intermetallic ZrMnZn<sub>4</sub> (F-43m) by WC => magnetic moment per atom 0.2 μB/atom
intermetallic NiAg (R-3m) by DFT-HSE06 => calculated band-gap energy 0.0 eV